Calculated properties

compound & symmetry & system & method & remark & result \\
\hline
2H-AlN & - & oxygen incorporated on the nitrogen sublattice, charge +1, no free-carrier scattering, 1e20 defects/cm³, averaged over directions & PBEsol (partly with r2SCAN force constants) + T-matrix and Boltzmann transport & the same calculation in r2SCAN missed its lab check on dopants that give free carriers; the defect's scattering is probably a little low & lattice thermal conductivity at 300 K (free paths limited by boundaries to 20 nm) 33.0 W/(m K); lattice thermal conductivity at 300 K (free paths limited by boundaries to 100 nm) 85.4 W/(m K); lattice thermal conductivity at 300 K (free paths limited by boundaries to 1000 nm) 180 W/(m K) \\
clean Mo(110) & - & reaction [C5H7O2]* + Mo(CO)6 → [C5H7O2]Mo(CO)5* + CO at a full inhibitor layer of acetylacetone (enol) (bound by Hacac → C5H7O2* + ½ H2; 3.3 per nm²), 1.54 nm² cell & rev-vdW-DF2//r2SCAN+rVV10 & not checked against measurements & reaction energy (from the separated reactants to the adsorbed products) 1.25 eV; reaction energy (from the separated reactants to the separated products) 1.27 eV \\
hydrogen-passivated Si(111) surface with one H per outermost Si atom & - & surface Si atom (bonded to 2 Si, and to 2 O and Ru of the adsorbate; 0.1 Å above the adsorbate-free surface's top heavy atom; one of 2 alike) beside reacted RuO4 (split into Ru (on Si), 2 × OH (with H from the slab, on Si) and 2 × O (on Si)), coverage 0.87 per nm² & r2SCAN ΔSCF on r2SCAN+rVV10 geometries & its lab check passed, but had no case like this; other products may be lower & core-level Si 2p3/2 binding energy (from the vacuum level of the adsorbate-free surface, calibrated to one measured line) 105.21 eV; core-level Si 2p3/2 binding-energy shift (relative to the substrate's own line) 1.22 eV; initial-state part of the Si 2p3/2 shift (relative to the substrate's own line) 0.78 eV; final-state (screening) part of the Si 2p3/2 shift (relative to the substrate's own line) 0.44 eV \\
bilayer WSi$_{2}$N$_{4}$ in the parallel AbBcBbA BcCaCcB configuration & - & sites lettered from the bottom, anions in capitals, doped by two symmetric gates, carriers at 300 K, atoms held fixed & rev-vdW-DF2 with spin-orbit coupling & not checked against measurements & share of the carriers on layer 1 from the bottom with 3×10¹³ holes per cm² 0.60; share of the carriers on layer 2 from the bottom with 3×10¹³ holes per cm² 0.40; share of the carriers on layer 1 from the bottom with 1×10¹³ holes per cm² 0.74; share of the carriers on layer 2 from the bottom with 1×10¹³ holes per cm² 0.26; share of the carriers on layer 1 from the bottom with 0.3×10¹³ holes per cm² 0.87; share of the carriers on layer 2 from the bottom with 0.3×10¹³ holes per cm² 0.13 \\
fluorinated monoclinic ZrO2(-111), with 18.0 F per nm² & - & reaction Zr* + PMe3(g) → Zr(PMe3)* at a top Zr atom (originally bonded to already come out onto the surface, 6.4 Å from its site, and has 6 F), in a rebuilt form of the surface, 1.33 nm² cell & r2SCAN+rVV10 & not checked against measurements; a state may be metastable; the surface has many rebuilt forms, and lower ones may exist; the surface is metastable, as it has a lower form & reaction energy of the ligand's uptake -1.38 eV \\
wurtzite GaN with Ca on 8.33% of the cation sites and Ge on 8.33% of the cation sites & - & stress-free, one quasi-random Ga40Ca4Ge4N48 cell, single domain & DFT-LDA & not checked against measurements & elastic constant C11 318 GPa; elastic constant C12 129 GPa; elastic constant C13 106 GPa; elastic constant C33 339 GPa; elastic constant C44 82 GPa \\
2×2-reconstructed GaN(0001) with N adatoms and H termination outside the reaction site & - & reaction C2H5* + H* → C2H6(g) (recombinative desorption) at an adatom and the nearest rest atom (N-C2H5 and Ga-H), 1.05 nm² cell & r2SCAN+rVV10 & not checked against measurements; the reference surface relaxed to a lower form & reaction energy (to the separated products) 2.20 eV; reaction energy (to the adsorbed products, before desorption) 1.73 eV; desorption energy of the gaseous product 0.46 eV \\
Ge(100)-(2×1):H with one H bonded to each Ge of every dimer & - & band of the symmetric Mo-O stretch of O bonded to Mo (one mode per cell) at the reacting site after the step Ge-H* + MoO2Cl2 → Ge-MoO2Cl* + HCl, 1.3 nm² cell & GGA-PBEsol & not checked against measurements; the product may have lower forms & infrared intensity (per cell, field normal to the surface) 52 km/mol \\
amorphous InGaZnO$_{4}$ quenched at 270 K/ps & - & O atom (bonded to 1 In, 1 Ga and 1 Zn; to 1 In, 1 Ga and 2 Zn without the defect; 2.76 Å from the defect) at an O vacancy (charge 0; the missing O was bonded to 3 In and 1 Ga; nearest metals In at 1.5 Å, In at 2.1 Å, In at 2.4 Å, Ga at 2.8 Å and In at 3.7 Å) & LAK on r2SCAN geometries & such values missed their lab check; a learned potential made the glass; the sign means little, as η is near 1 & quadrupole coupling C_Q of ¹⁷O 2.95 MHz \\
Al-terminated Al$_{3}$Ta(110) with one Ta atom 1.3 Å below the surface replaced by Mg & - & - & RPBE on rescaled rev-vdW-DF2 geometries & the same calculation in rev-vdW-DF2 missed its lab check on pure metals & substitution energy (Mg taken from solid Mg, Ta returned to solid Ta) 1.24 eV; segregation energy (from the like site 4.0 Å deep, negative if this site is favored) -0.37 eV \\
phosphosilicate glass (PSG) with P:Si = 1:8 (Si$_{32}$P$_{4}$O$_{74}$ model) & - & reaction P-O + H2O → P-OH + H-O of one molecule with one P-O bond, at one 1.58 Å bond picked for a low transition state and for a low product, with the attacked P bonded to 4 O, and the leaving O to 1 P and 1 Si at an angle of 147° to the bond & transition-state theory on r2SCAN+rVV10 & not checked against measurements; the glass is a bond-switching model; may be several orders of magnitude too high; the highest of 2 saddles; the H passes by way of another atom; a higher saddle may lie on the way; no tunnelling or back reaction & log10 of the rate constant in s⁻¹ (once the molecule is beside the bond, 25 °C) -7.4; log10 of the rate per bond in s⁻¹ (in equilibrium with the gas at 1 bar, 25 °C) -7.4 \\
bare β-Si$_{3}$N$_{4}$ (0001) surface & - & surface Si atom (bonded to 3 N, and to Cl of the adsorbate; 0.3 Å below the adsorbate-free surface's top heavy atom; one of 3 alike) beside the adsorbed product of the step HfCl4 → HfCl3* + Cl*, coverage 0.67 per nm² & r2SCAN on r2SCAN+rVV10 geometries & the surface is metastable, as it has a lower form; the product may have lower forms & Bader charge of Si (ground state) 3.01 e; Bader charge of Si (with the core hole, counting its charge) 2.79 e; range of the initial-state Si 2p3/2 shifts over the like atoms (highest less lowest) 0.26 eV \\
hydroxylated α-Al2O3(0001), with 15.3 bridging OH per nm² & - & reaction O-H* + O-Hf(NEtMe)3* → (O)2Hf(NEtMe)2* + HNEtMe (later ligand exchange; following O-H* + Hf(NEtMe)4 → O-Hf(NEtMe)3* + HNEtMe; the grafted Hf is bonded to one O and two OH of the surface), 1.37 nm² cell & rev-vdW-DF2//r2SCAN+rVV10 & r2SCAN+rVV10 missed its lab check on barriers & activation barrier -0.02 eV; reverse barrier (from the adsorbed products) 0.29 eV; overall barrier (largest rise from any state to a later one, desorption included) 0.92 eV \\
freestanding ZrO$_{2}$ membrane with ($\bar{1}$11) faces and 6 cation layers, derived from the monoclinic P21/c polymorph & - & bare, doped with 1 La for Zr and 1 interstitial H per 44 Å² cell, dopants in the second cation layer & PBEsol on r2SCAN+rVV10 geometries & the same calculation in r2SCAN+rVV10 missed its lab check & segregation energy from the film's middle (negative if favorable) -0.080 eV per La \\
CsCl-type RuAl(110) / Ti-terminated rock-salt TiN(111) (7 atomic planes) / CsCl-type RuAl(110) junction & - & listed from the bottom up, matched at 6:10:6 surface cells, strained by up to 1.6%, each crystal's close-packed rows turned from the last one's by 19° then 19° & r²SCAN & an idealized interface & interlayer spacing (between the lower RuAl and the TiN) 2.31 Å; shortest Al-N distance (between the lower RuAl and the TiN) 3.62 Å; shortest Al-Ti distance (between the lower RuAl and the TiN) 2.63 Å; shortest Ru-N distance (between the lower RuAl and the TiN) 3.41 Å; shortest Ru-Ti distance (between the lower RuAl and the TiN) 2.33 Å \\
Al1 Pd2 Y1 & P6$_{3}$/mmc, no. 194 & r2SCAN structure & r2SCAN + spin-orbit coupling & - & ballistic conductance per area (across the (0001) plane) 0.496 ×10¹⁵ S/m²; ballistic conductance per area (across the (10-10) plane) 0.684 ×10¹⁵ S/m²; ballistic conductance per area (across the (11-20) plane) 0.663 ×10¹⁵ S/m²; ballistic conductance per area (across the (10-11) plane) 0.672 ×10¹⁵ S/m² \\
Si(110)/SiO$_{2}$ interface & - & Si dangling bond (backed by three Si, a centre of the Pb family) near the interface, 0.9 Å into the Si from interface 1, total charge 0, reaction: Si• + NH3 → Si-NH2 + H & r²SCAN & one path at one site in one model; the released atom ends up bonded, not free; an end point may not be fully relaxed; more than one step, with one saddle converged; the path dips below its start; only H's modes are counted; not checked against measurements & zero-point correction to the forward barrier (with hydrogen) -0.246 eV; zero-point correction to the forward barrier (with deuterium) -0.174 eV; zero-point correction to the reverse barrier (with hydrogen) -0.113 eV; zero-point correction to the reverse barrier (with deuterium) -0.080 eV; zero-point correction to the reaction energy (with hydrogen) -0.133 eV; zero-point correction to the reaction energy (with deuterium) -0.094 eV \\
amorphous hydrogenated silicon with 10 at.% hydrogen content (simulated as H$_{12}$Si$_{108}$) & - & one CH4 molecule, at one cell's bottleneck, in a ring of 16 Si atoms, centred 1.46 Å from the nearest atom of the undisturbed glass, closest contact H to H 1.82 Å & rev-vdW-DF2 on r2SCAN+rVV10 geometries & not checked against measurements; a learned potential made the glass & barrier to permeation (highest point of the easiest path through the glass, relative to the free gas) 2.07 eV; barrier to diffusion (highest point of the easiest path through the glass, relative to the lowest site) 1.83 eV \\
parallel bilayer of trigonal prismatic MoS$_{2}$ with metal over metal and anion over anion & - & at -1% biaxial strain, sites lettered from the bottom, anions in capitals & r2SCAN+rVV10 & not checked against measurements & energy relative to AbA BcB stacking 65.91 meV per unit cell; interlayer spacing between the facing atomic planes 3.716 Å \\
gaseous ZrI & - & - & PBE0-D3(BJ) & spin-orbit coupling is treated only roughly & energy of the broken-symmetry doublet relative to the quartet 26.2 kJ/mol \\
ZB InAs & - & phosphorus incorporated on the indium sublattice, charge +2, no free-carrier scattering, 1e20 defects/cm³ & r2SCAN + T-matrix and Boltzmann transport & this method missed its lab check on dopants that give free carriers; the defect's scattering is probably a little low; the host's gap nearly or wholly closes in this functional & lattice thermal conductivity at 300 K (free paths limited by boundaries to 20 nm) 2.65 W/(m K); lattice thermal conductivity at 300 K (free paths limited by boundaries to 100 nm) 5.30 W/(m K); lattice thermal conductivity at 300 K (free paths limited by boundaries to 1000 nm) 10.5 W/(m K) \\
clean Cu(111) & - & reaction [C4H4N]* + HfCp(NMe2)3 → NMe2* + [C4H4N]Hf(C5H5)(NMe2)2* (HfCp(NMe2)3 = (cyclopentadienyl)tris(dimethylamido)hafnium) at a full inhibitor layer of pyrrole (bound by pyrrole → C4H4N* + ½ H2; 4.0 per nm²), less one molecule per cell,, 1.48 nm² cell, gas at 10 Pa & transition-state theory on optB88-vdW//r2SCAN+rVV10 & not checked against measurements; a product has no bond to the surface, and might desorb; from a constrained structure, not a true saddle; the product can fall back, so it assumes a further step that takes 1 s; with estimated vibrations & log10 of the net rate per site in s⁻¹, ignoring competing reactions (150 °C) 0.0; log10 of the net rate per site in s⁻¹, ignoring competing reactions (250 °C) -2.9; log10 of the net rate per site in s⁻¹, ignoring competing reactions (350 °C) -4.9 \\
gaseous Al(CH3)2Cp & - & 10 Pa in 100 Pa of N2 & unimolecular rate theory on CCSD(T)//PBE0-D3(BJ) & the same calculation in ωB97M-V missed its lab check on main-group rates & log10 of an upper bound on the total one-step unimolecular decomposition rate in s⁻¹ (100 °C) -26.5; log10 of an upper bound on the total one-step unimolecular decomposition rate in s⁻¹ (200 °C) -17.0; log10 of an upper bound on the total one-step unimolecular decomposition rate in s⁻¹ (300 °C) -10.6; log10 of an upper bound on the total one-step unimolecular decomposition rate in s⁻¹ (400 °C) -6.2; temperature at which an upper bound on the total one-step unimolecular decomposition rate reaches 0.01 s⁻¹ 530 °C \\
amorphous SiO$_{2}$ with 4.1 OH/nm² & - & reaction [C4H10O3P]* + Ru(tmm)(CO)3 → [C4H10O3P]Ru(tmm)(CO)2* + CO (Ru(tmm)(CO)3 = tricarbonyl(trimethylenemethane)ruthenium) at a full inhibitor layer of butylphosphonic acid (bound by BuPO3H2 + OH* → PC4H10O3* + H2O; 3.4 per nm²), less one molecule per cell,, 1.45 nm² cell & r2SCAN+rVV10 & not checked against measurements; one patch of a glass that a learned potential made; the slab has a lower form & reaction energy (from the separated reactants to the adsorbed products) 0.61 eV; reaction energy (from the separated reactants to the separated products) 0.84 eV \\